Computed values

[PBEsol+D3] Li3Cd (space group Fm-3m), (110) surface, 7.0 Å film: work function = 3.5 eV